First-principles data

* MnCu₂SiS₄(120) surface in Pmn2₁, orthorhombic, outermost layer CuS, subsurface MnS and S, from the bulk band edges: HSE06 EA 2.94 eV
* Bi₂NdO₄Br in P4/mmm, tetragonal, neodymium-site zirconium (Zr_Nd), growth conditions most conducive to defect formation: r²SCAN with HSE06 band edges (remark: further charges may be stable) defect formation energy with EF halfway between the VBM and CBM -0.60 eV
* Mg₃Te₂Se in Cc, monoclinic, magnesium self-interstitial (Mgᵢ): r²SCAN+rVV10 with HSE06 band edges (remark: further charges may be stable) no. of unpaired electrons for defect charge +2 0.00, no. of unpaired electrons for defect charge +1 1, no. of unpaired electrons for defect charge 0 0.00
* alpha-Al₂O₃, zinc–titanium defect pair (Zn_Al–Ti_Al): HSE06 total spin moment for q = +2 2 μ_B, total spin moment for q = +1 1 μ_B, total spin moment for q = 0 0 μ_B, total spin moment for q = -1 1 μ_B, total spin moment for q = -2 2 μ_B
* ZrHfO₄ in Pc, monoclinic, carbon–aluminum defect pair (C_O–Al_Hf), long-range-ordered alloy: PBE0 (remark: the host may rearrange around C_O(+4)) binding energy for (Al_Hf–C_O)••• formed from Al_Hf′ + C_O•••• (energy released on pairing) 2.84 eV
* NiSi₂ in Fm3̄m, cubic, calcium dissolved at low concentration: r2SCAN (remark: it replaces Si; with a chemical potential of -0.1 eV for the replaced atom) heat of solution with respect to the pure elemental solute 1.11 eV
* BaDy2PdO5 in P4/mbm, Pd vacancy: r²SCAN with HSE06 band edges (remark: further charges may be stable) no. of unpaired electrons for defect charge +2 0.00, no. of unpaired electrons for defect charge 0 0.00, no. of unpaired electrons for defect charge -1 1, no. of unpaired electrons for defect charge -2 0.00
* CuBSe₂ in Pna2₁, orthorhombic, excess electron self-trapped as a small polaron: r2SCAN (remark: no self-trapped carrier was found) polaron binding energy 0.00 eV